We ran binary-encounter-Bethe (BEB) theory on G0W0 levels//ωB97X-D3(BJ) on gaseous GeCl2(NEt2) (name: dichloro(diethylamido)germanium) (remark: not checked against measurements) and found that its total electron-impact ionization cross section at 70 eV is 24.4 Å², its total electron-impact ionization cross section at 100 eV is 23.4 Å², its total electron-impact ionization cross section at 200 eV is 18.1 Å², its total electron-impact ionization cross section at 500 eV is 10.4 Å² and its total electron-impact ionization cross section at 1000 eV is 6.26 Å². When adsorbed SiH3OCH(CH3)2 on Si/Ti-terminated Ti5Si3(0001) is calculated with optB88-vdW//rev-vdW-DF2 (remark: the same calculation in rev-vdW-DF2 missed its lab check on binding energies; the program warned about an electronic state), the harmonic Gibbs free energy of adsorption at 10 Pa and 200 °C is -1.49 eV, the harmonic Gibbs free energy of adsorption at 10 Pa and 300 °C is -1.19 eV and the harmonic Gibbs free energy of adsorption at 10 Pa and 400 °C is -0.89 eV. We ran r2SCAN on HSE06 geometries on Mn incorporated on the Si sublattice in 3C-SiC in No. 216 (3C polytype, charge -1, spin 2, about Cs symmetry, nucleus: Si with 4 C at 1.86 to 1.90 Å, 3.07 Å from the atom with the most spin, mean of 4 alike, the lower in isotropic coupling's size of 2 such) and found that its N↑ − N↓ in the atom's Voronoi cell is 0.017 electrons. We ran r2SCAN+rVV10 on a C atom (bonded to O and 2 C) of intact adsorbed hexafluoroacetylacetone (enol) on a-Si2N2O with 1.7 NH2/nm², 3.4 OH/nm² and 3.4 NH/nm² (adsorbed at a surface density of 0.85 × 10¹⁴ per cm²) (remark: one small patch, and a learned potential made the glass; the surface is metastable, as it has a lower form; at best metastable, as a reacted form is lower) and found that its r(C-O) is 1.32 Å, its min. C-C bond distance is 1.34 Å, its longest C-C bond distance is 1.51 Å and its height h above the top non-H atom of the adsorbate-free slab is 0.6 Å. We ran LAK on r2SCAN geometries on rutile GeO2 (P42/mnm) with Sb at 2.08% of the Ge positions and a dopant density of 7.5 × 10²⁰ /cm³ (non-SOC calculation, ordered array of neutral impurities, host at its undoped r2SCAN lattice constants) (remark: the same calculation in HSE06 missed its lab check) and found that its rigid-band blue shift of the absorption edge of the undoped host at the same electron density is 1.024 eV, its optical mass for the same number of electrons added to the frozen bands of the undoped host is 0.415 m₀ and its unscreened plasma energy of the undoped host in the rigid-band approximation at the same electron concentration is 1.57 eV. We ran PBEsol ΔSCF on r2SCAN+rVV10 geometries on an O atom (bonded to C, and to Ti of the surface; accepting an H bond from O) of intact adsorbed hexafluoroacetylacetone (enol) on bare anatase TiO2(101) (coverage 0.86 per nm²) (remark: its lab check passed, but had no case like this; at best metastable, as a reacted form is lower) and found that its O 1s binding energy (referenced to the vacuum level of the adsorbate-free surface, calibrated to one measured line) is 536.95 eV and its O 1s core-level shift with respect to the substrate line is 1.28 eV. When amorphous Ru30Ta45C25 (melt-quenched) is calculated with LDA on PBEsol geometries (remark: a learned potential made the glass), the N(EF) is 0.56 states/(eV atom). We ran r2SCAN+rVV10 on initially unpassivated ruthenium (10-10) surface with chlorine adsorbed to an areal density of 8.7 atoms/nm² (A = 0.92 nm² per surface cell) (remark: r2SCAN+rVV10's magnetism here may be an artefact) and found that its mean QTAIM (Bader) atomic charge of added Cl bonded to 3 Ru is -0.46 e and its ⟨d(Cl–Ru)⟩ for added Cl bonded to 3 Ru is 2.479 Å. When the aqueous cleavage of the Si-Si bond of Si(OH)F-Si on an edge of a ten-atom cage cut from silicon and capped with H, as on a (100) face (a cluster model of silicon) by acid hydrolysis with H3O⁺ (3 further explicit waters, etchant at 1 mol/L, associative path) is calculated with PBE0-D3(BJ)/SMD//B3LYP-D4 (remark: this method missed its lab check; the change with temperature is unreliable; probably too high, as the hydronium must stay beside the bond), the lg(k/s⁻¹) per bond from Eyring theory at 80 °C and c(etchant) = 1 mol/L is -6.9 and the lg(k/s⁻¹) per bond from Eyring theory at 160 °C and c(etchant) = 1 mol/L is -5.3. We ran harmonic transition-state theory on r2SCAN+rVV10//rev-vdW-DF2 on the reaction cyclo[CCCH2CH2CCCH2CH2]* + O* → cyclo[CCCH2CH2CCCH2CH]* + OH* on Ir(100) (remark: the same calculation in rev-vdW-DF2 missed its lab check on barriers) and found that its log10 of the forward reaction rate per site in s⁻¹ at unit coverages and 200 °C is 3.0, its log10 of the forward reaction rate per site in s⁻¹ at unit coverages and 300 °C is 4.8, its log10 of the forward reaction rate per site in s⁻¹ at unit coverages and 400 °C is 6.0 and its 300 °C reverse rate constant per site at unit coverages, log10(k/s⁻¹) is 2.0. We ran rev-vdW-DF2 on a parallel bilayer of MoS2 sliding from AbA BcB to AbA CaC stacking (at +4% biaxial strain, sites lettered from the bottom, anions in capitals) (remark: not checked against measurements; this method probably binds layers somewhat too strongly) and found that its interlayer BE is 22.06 meV Å⁻², its interlayer sliding barrier is 18.83 meV per unit cell and its lateral sliding barrier divided by the in-plane cell area is 2.009 meV Å⁻². When the reaction Ge-H* + InMe3 → Ge-Me* + InHMe2 (ligand's swap with surface hydrogen) on H-terminated Ge(100)-(2×1) with one H per dimer atom (lateral cell area of 1.28 nm²) is calculated with ωB97M-V//r2SCAN+rVV10 (remark: not checked against measurements), the reactant adsorption energy (negative if bound) is -0.60 eV, the E(separated products) − E(separated reactants) is -0.09 eV, the reaction energy from separated reactants to adsorbed products, before desorption is -0.62 eV and the desorption energy of the volatile product is 0.53 eV.